Computed values

Crystal, System, Functional, Work function [eV]
Ti2Rh3, "slab model of the (001) surface, ≈8 Å thick, Rh → Co substitution at the outermost Rh sites", DFT (PBEsol), 4.54